Calculated properties

At the PET-OMat-S (machine-learned potential) level, Zn$_{2}$AlBiO$_{6}$ (space group R3) (biaxial ε$_{∥}$ = -1%, (11$\bar{2}$0) plane) shows a V/N of 11.2 Å^3/atom.